DFT results

bare Pt(111), ordered monolayer of the thiol C7H8S (R-SH → RS* + ½ H2, R = benzyl) | r2SCAN+rVV10 on rev-vdW-DF2 geometries (remark: not checked against measurements; a small difference, which magnifies errors) | differential reaction energy per molecule from 3.75 to 4.28 molecules/nm² (negative = favorable): -1.8 eV | differential reaction energy per molecule from 4.28 to 5.00 molecules/nm² (negative = favorable): -1.6 eV
bare Cu(100), ordered monolayer of the phosphonic acid C12H11O3P (R-PO(OH)2 → RPO3H* + ½ H2, R = biphenyl-4-yl) | rev-vdW-DF2 (remark: not checked against measurements; a small difference, which magnifies errors) | differential reaction energy per molecule from 3.94 to 4.51 molecules/nm² (negative = favorable): -1.2 eV
clean RuO₂(110), ordered monolayer of the amine C4H11N (R-NH2 → RNH2*, R = butyl) | r2SCAN+rVV10 on rev-vdW-DF2 geometries (remark: not checked against measurements; r2SCAN+rVV10's magnetism here may be an artefact; a small difference, which magnifies errors; at one density or more, without spin, though the layer may be magnetic) | differential reaction energy per molecule from 2.55 to 3.40 molecules/nm² (negative = favorable): -1.5 eV | differential reaction energy per molecule from 3.40 to 5.10 molecules/nm² (negative = favorable): -0.9 eV
bare anatase TiO₂(101) slab, ordered monolayer of the thiol C7H8S (R-SH → RS* + H*, R = benzyl, H* on a surface anion) | BEEF-vdW on rev-vdW-DF2 geometries (remark: not checked against measurements; a small difference, which magnifies errors; at one density or more, protons moved, so the layer isn't quite the equation's product) | differential reaction energy per molecule from 2.58 to 3.45 molecules/nm² (negative = favorable): -0.5 eV | differential reaction energy per molecule from 3.45 to 5.17 molecules/nm² (negative = favorable): 0.4 eV
diamond(111) with each outermost C atom bearing one H, ordered monolayer of the alkene C10H20 (C-H* + R-CH=CH2 → C-CH2CH2R*, R = octyl) | r2SCAN+rVV10 on rev-vdW-DF2 geometries (remark: not checked against measurements; a small difference, which magnifies errors) | differential reaction energy per molecule from 3.65 to 4.56 molecules/nm² (negative = favorable): -1.6 eV | differential reaction energy per molecule from 4.56 to 5.21 molecules/nm² (negative = favorable): -0.8 eV
bare TiC(100), ordered monolayer of the thiol C4H10S (R-SH → RS* + ½ H2, R = butyl) | BEEF-vdW on rev-vdW-DF2 geometries (remark: not checked against measurements; a small difference, which magnifies errors) | differential reaction energy per molecule from 3.57 to 4.29 molecules/nm² (negative = favorable): 0.0 eV | differential reaction energy per molecule from 4.29 to 5.36 molecules/nm² (negative = favorable): -0.3 eV
pristine Al(111), ordered monolayer of the phosphonic acid C7H9O3P (R-PO(OH)2 → RPO3H* + ½ H2, R = benzyl) | optB88-vdW on rev-vdW-DF2 geometries (remark: not checked against measurements; a thicker slab binds a little more weakly; a small difference, which magnifies errors) | differential reaction energy per molecule from 3.63 to 4.15 molecules/nm² (negative = favorable): -2.8 eV | differential reaction energy per molecule from 4.15 to 4.84 molecules/nm² (negative = favorable): -2.2 eV
clean monoclinic HfO₂(001), ordered monolayer of the carboxylic acid C13H10O2 (R-COOH → RCOO* + H*, R = biphenyl-4-yl, H* on a surface anion) | r2SCAN+rVV10 on rev-vdW-DF2 geometries (remark: not checked against measurements; the surface may rebuild to a lower form; a small difference, which magnifies errors; at one density or more, includes a rearrangement of the surface) | differential reaction energy per molecule from 2.53 to 3.79 molecules/nm² (negative = favorable): -3.1 eV
4H-SiC(0001) surface with 1 ML OH (one per outermost Si atom), ordered monolayer of the aminosilane C16H21NSi (O-H* + R-SiMe2(NMe2) → O-SiMe2R* + HNMe2, R = biphenyl-4-yl) | rev-vdW-DF2 (remark: not checked against measurements; on the hexagonally stacked one of this polytype's two terraces; a small difference, which magnifies errors) | differential reaction energy per molecule from 2.44 to 3.05 molecules/nm² (negative = favorable): -0.1 eV
pristine Re(0001), ordered monolayer of the carboxylic acid C5H10O2 (R-COOH → RCOO* + ½ H2, R = butyl) | r2SCAN+rVV10 on rev-vdW-DF2 geometries (remark: not checked against measurements; a small difference, which magnifies errors) | differential reaction energy per molecule from 3.81 to 4.36 molecules/nm² (negative = favorable): -2.1 eV | differential reaction energy per molecule from 4.36 to 5.08 molecules/nm² (negative = favorable): -1.5 eV
pristine Ni(111), ordered monolayer of the thiol C11H24OS (R-SH → RS* + ½ H2, R = 11-hydroxyundecyl) | rev-vdW-DF2 (remark: not checked against measurements; a small difference, which magnifies errors) | differential reaction energy per molecule from 3.85 to 4.81 molecules/nm² (negative = favorable): -2.5 eV | differential reaction energy per molecule from 4.81 to 5.50 molecules/nm² (negative = favorable): -2.7 eV
bare wurtzite ZnO(101̄0), ordered monolayer of the carboxylic acid C3H6O2 (R-COOH → RCOO* + H*, R = ethyl, H* on a surface anion) | r2SCAN+rVV10 on rev-vdW-DF2 geometries (remark: not checked against measurements; a small difference, which magnifies errors) | differential reaction energy per molecule from 2.98 to 3.98 molecules/nm² (negative = favorable): -1.5 eV | differential reaction energy per molecule from 3.98 to 4.47 molecules/nm² (negative = favorable): -1.3 eV
clean TiN(100), ordered monolayer of the sulfonic acid C8H18O3S (R-SO3H → RSO3* + ½ H2, R = octyl) | optB88-vdW on rev-vdW-DF2 geometries (remark: not checked against measurements; a small difference, which magnifies errors) | differential reaction energy per molecule from 3.20 to 3.74 molecules/nm² (negative = favorable): -3.2 eV | differential reaction energy per molecule from 3.74 to 4.48 molecules/nm² (negative = favorable): -3.9 eV
bare RuAl(110), ordered monolayer of the alkyne C8H6 (R-C≡CH → RCC* + ½ H2, R = phenyl) | optB88-vdW on rev-vdW-DF2 geometries (remark: not checked against measurements; r2SCAN+rVV10's magnetism here may be an artefact; a small difference, which magnifies errors) | differential reaction energy per molecule from 3.19 to 3.99 molecules/nm² (negative = favorable): -2.9 eV
pristine (110) surface of rutile SnO₂, ordered monolayer of the phosphonic acid C11H25O3P (R-PO(OH)2 → RPO3H* + H*, R = undecyl, H* on a surface anion) | optB88-vdW on rev-vdW-DF2 geometries (remark: not checked against measurements; sensitive to the slab's thickness; a small difference, which magnifies errors; at one density or more, a proton has passed between the heads, so the equation gives their average form; at one density or more, protons moved, so the layer isn't quite the equation's product) | differential reaction energy per molecule from 2.33 to 3.11 molecules/nm² (negative = favorable): -3.6 eV
clean monoclinic WO₃(001), ordered monolayer of the phosphonic acid C11H26NO3P (R-PO(OH)2 → RPO3H* + H*, R = 11-aminoundecyl, H* on a surface anion) | r2SCAN+rVV10 on rev-vdW-DF2 geometries (remark: not checked against measurements; a small difference, which magnifies errors; at one density or more, protons moved, so the layer isn't quite the equation's product) | differential reaction energy per molecule from 1.84 to 3.69 molecules/nm² (negative = favorable): -3.0 eV